Computed values

elpasolite cesium sodium yttrium chloride was studied in HSE06@PBE, where its computed energy gap equals 6.74 eV.